When a neutral Ba vacancy in BaSnO3 [R-3] (40-atom cell, from the pure elements) is calculated with DFT-LDA (remark: doubtful: it includes the strain energy of another functional's geometry), the formation energy is 8.63 eV.
When neutral Si$_{i}$ in ZrPt$_2$Si$_2$ [P4/nmm] (cell size N$_{atoms}$ = 40) is calculated with DFT (r2SCAN), the density of states within about 0.4 eV of the Fermi level is 0.390 states/eV per atom.
We ran MACE-MPA-0 (machine-learned potential) on neutral As$_{P}$ in ordered AlP$_{0.5}$As$_{0.5}$ [P-4m2] (32-atom simulation cell, with respect to the elemental phases) and found that its formation energy is 0.29 eV.
We ran DFT (r2SCAN) on neutral Gd$_{Cu}$ in GdCu$_2$O$_4$ [I4$_1$/a] (28-atom simulation cell, with respect to the elemental phases) and found that its formation energy is -4.99 eV.
We ran optPBE-vdW on Cd$_5$HgS$_3$Te$_2$Se [Cm] (remark: doubtful: the gap is so narrow that the bands may be inverted) and found that its hole mass (harmonic mean over directions) is 0.135 m_e.
When the (11-20) surface of Zr$_2$BTe [P6$_3$/mmc] (film 7.2 angstroms in thickness) is calculated with DFT (PBEsol), the density of states within about 0.2 eV of the Fermi level is 0.556 states/eV per atom.
When the (100) surface of PdFeOTe [P4/nmm] (film 5.8 angstroms in thickness) is calculated with DFT (r2SCAN), the net magnetic moment is 0.88 μB/atom.
When the (010) surface of IrPdSi2 [Pmc21] (6.1 Å film) is calculated with optB88-vdW, the density of states within about 0.2 eV of the Fermi level is 0.295 states/eV per atom.
We ran HISS on neutral Va$_{Ir}$ (4-fold site) in La$_2$MnIr$_3$Si$_4$ [P-4m2] (cell size N$_{atoms}$ = 30) and found that its density of states within about 0.4 eV of the Fermi level is 0.400 states/eV per atom, its spin polarisation near the Fermi level is 1.91 %, its net spin moment of the cell is 11.8 μB and its largest spin moment on one atom is 4.251 μB.
We ran hybrid DFT (HSE06) on Nb$_4$V$_2$C$_3$ [P31m] (remark: doubtful: it includes the strain energy of another functional's geometry) and found that its formation energy is -0.60 eV/atom.
We ran DFT (PBEsol) on In$_{Cd}$ in CdSnZn$_2$Te$_4$ [I-4] (1/4 substitution) (remark: doubtful) and found that its substitution energy is 0.69 eV.
When the (11-20) surface of CoNiCu$_2$ [P-6m2] (film 3.7 angstroms in thickness) is calculated with EAM (force field), the surface energy is 1.95 J/m2.
When Ba$_2$MgAg$_2$ [P4/mbm] is calculated with DFT-LDA, the density of states within about 0.4 eV of the Fermi level is 0.672 states/eV per atom.
We ran DFT (PBEsol) on Ru$_{W}$ in D019 WIr$_3$ (1/6 substitution) and found that its substitution energy is 1.68 eV.
When neutral Si$_{Ge}$ in Co$_2$Ni$_2$GeSi$_3$ [Pm] (32-atom simulation cell, with respect to the elemental phases) is calculated with mBEEF (remark: doubtful: it includes the strain energy of another functional's geometry), the formation energy is -0.24 eV.
We ran TM on neutral Va$_{F}$ (site 1 of 2) in Cs$_5$F$_4$Cl [C2/m] (cell size N$_{atoms}$ = 30) (remark: doubtful: the moment doesn't fit the electron count, so bands are partly filled on this k-mesh) and found that its calculated widest gap near the Fermi level is 4.402 eV and its calculated gap between filled and empty levels is 0.000 eV.